- CH2CCHCCH on the (111) surface of molybdenum: optB88-vdW//rev-vdW-DF2 (remark: the same calculation in rev-vdW-DF2 missed its lab check on binding energies) Gibbs adsorption energy within the harmonic approximation at 200 °C and 10 Pa -3.44 eV, Gibbs adsorption energy within the harmonic approximation at 300 °C and 10 Pa -3.12 eV, Gibbs adsorption energy within the harmonic approximation at 400 °C and 10 Pa -2.79 eV
- SiBr2Cl2 adsorbed on Si-terminated tetragonal MoSi2(112): optB88-vdW//rev-vdW-DF2 (remark: the same calculation in rev-vdW-DF2 missed its lab check on binding energies) Gibbs adsorption energy within the harmonic approximation at 200 °C and 10 Pa 0.70 eV, Gibbs adsorption energy within the harmonic approximation at 300 °C and 10 Pa 0.96 eV, Gibbs adsorption energy within the harmonic approximation at 400 °C and 10 Pa 1.21 eV